Simulation summary

| Crystal | Space group | Method | Remark | Result |
|---|---|---|---|---|
| NaSr3RuO6 | R-3c | HSE06 with independent particles | - | Abbe number on HSE06's bands 8.7; electronic permittivity by independent particles on HSE06's bands 4.24; absorption coefficient at 193 nm on HSE06's bands 50.24 per μm |
| Mn2 O5 Sr2 | Pbam, No. 55 | Boltzmann equation in r2SCAN+U | without scattering by spins | ratio of the best direction's lattice thermal conductivity to the worst's at 300 K by the Boltzmann equation in r2SCAN+U 1.54; lattice thermal conductivity in its worst direction at 300 K by the Boltzmann equation in r2SCAN+U 4.15 W/(m K); mean lattice thermal conductivity in r2SCAN+U at 300 K 5.01 W/(m K) |